Computed values

formula; space group; system; theory; remark; result
SiGe; Pm; -; GGA-PBE; -; formation energy 0.0 eV/atom
calcite-type NNaO₃; -; chlorine atom occupying an oxygen lattice site, Cl doping level: 16.7%; DFT-LDA; doubtful; "net spin moment of the cell 0.143 μB; largest spin moment on one atom 0.046 μB"
ordered Sn₀.₅Ge₀.₅S₀.₂₅Se₀.₇₅; Pm; -; PW91; doubtful: it includes the strain energy of another functional's geometry; formation energy -0.3 eV/atom
NiAs-type CrSb; -; (112̄0) face, 8.0 Å thick film; GGA-PBE; -; surface energy 1.0 J/m2
LaNbO₈Si₂; I4̄m2; indium atom occupying a silicon lattice site (site 2 of 2), 1 out of 6; GGA-PBEsol; -; "lattice constant a 6.886 Å; lattice constant c 6.176 Å; mean distance from the doped site to its 4 nearest neighbours 1.983 Å; change in volume per atom 3.522 %"
Mg₂PdZn; P4/mmm; (110) face, 9.1 Å thick film; revPBE; -; density of states within about 0.2 eV of the Fermi level 0.368 states/eV per atom
CoNiRu; P2₁/m; -; vdW-DF; doubtful: it includes the strain energy of another functional's geometry; formation energy 0.2 eV/atom
Sc3AlInN5; Imm2; -; GGA-PBEsol; -; mean distance from Al to its 6 nearest neighbours 2.157 Å